We ran r2SCAN+rVV10 on La4CBi2 (I4/mmm) and found that its absorption cross section per unit volume of a small sphere in water from 400 to 700 nm is 13 μm²/μm³ and its absorption cross section per unit volume of a small sphere in water from 700 to 1350 nm is 10 μm²/μm³. We ran DFT-r2SCAN on PbO2 (Pnma) and found that its absorption cross section per unit volume of a small sphere in water from 400 to 700 nm is 8.4 μm²/μm³ and its absorption cross section per unit volume of a small sphere in water from 700 to 1350 nm is 3.2 μm²/μm³.